Calculated properties

| formula | case | theory | remark | d_min(W-Al) [Å] | d_min(W-Cu) [Å] | expansion normal to the boundary relative to the clean boundary [Å] |
|---|---|---|---|---|---|---|
| W substituting for Al at the Σ5 (310)[001] symmetric tilt grain boundary in θ-CuAl2 | number of solute atoms per unit GB area = 1.1 nm⁻² | r2SCAN meta-GGA | may include another fault beside the boundary | 2.61 | 2.72 | 0.02 |